DFT results

F on O's site next to Zr on La's site in hexagonal La2O3 (P-3m1) (charge -1, spin 1/2, on the O site with 6 La at a mean 2.73 Å, about C1 symmetry, nucleus: La with 7 O at 2.31 to 2.78 Å, 6.68 Å from the atom with the most spin) was studied in HSE06 (remark: the cell is far too small for this state; the isotropic part lacks core polarization), where its isotropic hyperfine constant a<sub>iso</sub> of ¹³⁹La equals 19.4 MHz and its ¹³⁹La dipolar hyperfine term A<sub>dip</sub> (A∥ = A<sub>iso</sub> + 2A_dip) equals -0.30 MHz.